First-principles data

- In6P2AsSb3 (Pmm2): PBEsol Voigt–Reuss–Hill shear modulus 23.72 GPa, Young's modulus (Voigt–Reuss–Hill average) 61.64 GPa, isotropic Poisson ratio (VRH) 0.300, hardness (Vickers, empirical estimate) 3.581 GPa, polycrystalline longitudinal elastic wave velocity vl 3.902 km/s, polycrystalline shear wave velocity 2.087 km/s
- As4 La1 Mn4 Rb1 (C2/m, no. 12): MACE-MPA-0 (machine-learned potential) Voigt–Reuss–Hill shear modulus 34.73 GPa, Young's modulus (Voigt–Reuss–Hill average) 88.11 GPa
- Pb5 S5 Se2 Sn2 (R3m, no. 160), -1.5% biaxial strain parallel to (10-10): LDA volume 24 Å3/atom
- CdZnSe2 (P3m1): PET-OMat-S (machine-learned potential) volume 27 Å3/atom
- SnPt2S6 (P-3m1): PBE+D3(BJ) lowest q = 0 optical phonon frequency ν_opt (minus sign if imaginary) 30.20 cm-1
- ordered Na0.5Li0.5BaBi (P-62m, no. 189): r²SCAN (remark: doubtful: it includes the strain energy of another functional's geometry) E_form -1.0 eV per atom
- ordered Mg0.5Zn0.5Se (P-4m2, no. 115), +1% biaxial strain parallel to (100): PBE me* 0.14 m0
- h-BN (P6_3/mmc, no. 194), uniaxially strained by -1.6% along [1-100]: LDA E(ε) − E(0) 6.122 meV per atom, uniaxial tensile stress (negative in compression) -14.02 GPa